Simulation summary

GGA-PBEsol run on NiCa2Te4O10Cl2 [P-1], V_Te (q = 0) defect (3-fold site), 38-atom cell, from the pure elements (remark: doubtful) finished: formation energy = 5.04 eV
r²SCAN run on HgSb2(110) surface [I4_1/amd], 10.3 Å film finished: surface energy per unit area = 0.42 J m⁻²
GGA-PBEsol run on elpasolite CrNaRb2F6(110) surface, 5.9 Å film finished: highest spin moment of any atom = 2.446 μB
r2SCAN+rVV10 run on Mo4Se2STe5 [Cm] finished: electron band mass = 0.88 m_e
r²SCAN run on Ge4Si9C [Cm] finished: bulk modulus K = 95 GPa
r²SCAN run on TiSi2 [P3_212], Pb_Si defect, 1 in 18 finished: ΔE_sub = 2.36 eV
r²SCAN run on Cd4SeS2Te [Cm] finished: mh* (harmonic average over directions) = 0.322 m_e, excess enthalpy over a mechanical mixture of Cm Cd4Se3Te and Cm Cd4S3Te = 1.317 meV atom⁻¹
SevenNet-l3i5 (machine-learned potential) run on CoAl3 [P-3m1], (10-10) surface, 14.6 Å film finished: surface energy per unit area = 1.03 J m⁻²
r2SCAN+rVV10 run on GeBi2Te4 [R-3m], K substituting for Bi, 1 in 8 finished: ΔE_sub = -0.11 eV
HSE run on Zr4FeCu3 [P4/mmm], (110) surface, 11.3 Å film finished: electronic density of states near the Fermi level (within about 0.2 eV) = 0.548 states/eV per atom, spin polarization near EF = -9.31 %, highest spin moment of any atom = 2.438 μB
HSEsol run on In2PdRh [P4/mmm] finished: electronic density of states near the Fermi level (within about 0.4 eV) = 0.350 states/eV per atom
r²SCAN run on FeCaSbO5 [C2/c], Ni_Fe defect, 1 in 4 finished: ΔE_sub = 2.09 eV
r2SCAN+rVV10 run on RhSbO4 [P2_1/c] finished: electron band mass = 0.96 m_e
GGA-PBEsol run on Zn2NiSc3 [P4/mmm] finished: frequency of the lowest Γ-point optical mode (negative values denote imaginary frequencies) = 99.01 cm^-1
GGA-PBEsol run on Cu2Ru3TaTi4 [R3m] finished: electronic density of states near the Fermi level (within about 0.2 eV) = 0.645 states/eV per atom, G_Hill = 50.79 GPa, aggregate Young's modulus Y (VRH) = 140.6 GPa, second-order elastic constant C11 = 292.2 GPa, second-order elastic constant C12 = 172.7 GPa, second-order elastic constant C13 = 142.4 GPa
GGA-PBEsol run on W2ZnMgN4 [Imm2] finished: electron band mass = 0.60 m_e
HSE06+D3(BJ) run on Sn3NbS8 [P3m1], Br_S defect (site 3 of 8), 1 in 24 (remark: doubtful: the cells may differ in a second way, such as a distortion that only some of them made, so their differences needn't come from the stated change) finished: ΔE_sub = 0.56 eV
SevenNet-l3i5 (machine-learned potential) run on CuRb2Cs3Sb2(11-20) surface [R-3m], 12.5 Å film finished: surface energy per unit area = 0.06 J m⁻²
r²SCAN run on Ga7N3SbAs3 [R3] finished: excess enthalpy over a mechanical mixture of R3 Ga7N3As4 and R3 Ga7N3Sb4 = 16.24 meV atom⁻¹
SOGGA run on GaAgSc2(110) surface [P4/mmm], 11.7 Å film finished: electronic density of states near the Fermi level (within about 0.2 eV) = 0.932 states/eV per atom
optB86b-vdW run on InCaBr3(110) surface [Cmcm], 8.0 Å film (remark: doubtful: it includes the strain energy of another functional's geometry) finished: surface energy per unit area = 0.36 J m⁻²
HSE run on Y2CaSe4 [Imma], Cl_Se defect (4-fold site), 1 in 32 (remark: doubtful: it includes the strain energy of another functional's geometry) finished: ΔE_sub = -0.11 eV
HSE run on TaRb2FrTe4(100) surface [I-42m], 8.7 Å film finished: ionization potential = 5.24 eV
r²SCAN run on In3Ti [I4/mmm], C_i (q = 0) defect, 36-atom cell finished: electronic density of states near the Fermi level (within about 0.4 eV) = 0.434 states/eV per atom